Task: estimate the r2SCAN on HSE06 geometries result for a defect pair of a substitutional S impurity and a substitutional As impurity in c-silicon (charge 0, spin 1/2, about Cs symmetry, nucleus: S with 3 Si at 2.28 to 2.31 Å, part of the defect, 2.3 Å from the atom with the most spin) (remark: the cell is far too small for this state).
Answer: ³³S NQCC 29.7 MHz and local spin population from Voronoi analysis 0.024 electrons

Q: What does DD-PBE0 on HSE06 geometries give for a defect pair of interstitial Na and S incorporated on the O sublattice in alpha-quartz silica (charge 0, spin 1/2, about C1 symmetry, nucleus: S with 2 Si at 2.06 to 2.24 Å and 1 Na at 2.69 Å, part of the defect, 2.24 Å from the atom with the most spin)?
A: The ³³S NQCC is -19.6 MHz and the local spin population from Voronoi analysis is 0.025 electrons.